Computed values

Formula, Symmetry, Case, Method, Remark, Electron effective mass m* [m0]
Br1 H4 In1 Na2 O4, "P4/nmm, tetragonal", -, SCAN, -, 0.43
C1 Li2 P2, "I4/mmm, tetragonal", -, TPSS, doubtful, 0.30
lutetium yttrium oxide (Lu3YO6), "R-3, rhombohedral", fixed Lu3ScO6 cell, r2SCAN, -, 0.44
Zr3Pt2NiSi3, Imm2, on the lattice of Ti3Pt2NiSi3, PBEsol, -, 0.90
beryllium cadmium selenide (BeCd4Se5), "I-4, tetragonal", -, PBEsol+D3(BJ), -, 0.09
C18H4F4N4Te4, "P-1, triclinic", -, r2SCAN+D4, -, 1.80
Zn2HgS2Te, I-4m2, at 1.5 GPa, r2SCAN, -, 0.11
La1 N1 O2 Zr1, "Pmma, orthorhombic", -, LAK, -, 0.58
tetragonal strontium nickel tungstate, -, -2% axial strain in the [001] direction, PBEsol, doubtful, 0.72
Bi1 Br1 Po1, "P3m1, trigonal", +1% axial strain in the [11-20] direction, r2SCAN+D3(BJ), -, 0.14
Nb1 O10 Sb1 Ta2, "Pm, monoclinic", -, rev-vdW-DF2, doubtful, 1.15
C6H14F2N2O10Sn2, "P-1, triclinic", -, rVV10, doubtful, 3.12
S1 Se2 Te3 Zn6, "Pm, monoclinic", -, PBEsol, -, 0.10
Cd5 S3 Se3 Zn1, "P3m1, trigonal", -, r2SCAN, -, 0.13
Ge2 O8 Sn1 Zr1, "P-42m, tetragonal", -, r2SCAN, -, 0.27
ordered LiSn0.5Ge0.5Se2, "Cm, monoclinic", fixed Li2SnGeS4 cell, PBEsol, -, 0.25